Calculated properties

When As1 Ge1 Mo3 Tc1 W24 [P4mm] is calculated with r²SCAN, the density is 17.34 g/cm³, the cohesive energy is 7.37 eV/atom and the states at Fermi level is 0.413 per eV per atom.
When Na4 O5 Te1 [P-1] is calculated with r2SCAN+rVV10, the density is 4.16 g/cm³, the energy above competing phases is -87 meV/atom and the cohesive energy is 3.87 eV/atom.
We ran r²SCAN on ScZrBS2 [P3m1] and found that its density is 3.49 g/cm³, its cohesive energy is 5.39 eV/atom and its states at Fermi level is 0.473 per eV per atom.
When Al14 Ca2 O32 Sr10 Te1 [I-4] is calculated with r²SCAN, the density is 3.52 g/cm³, the energy above competing phases is 18 meV/atom and the cohesive energy is 6.05 eV/atom.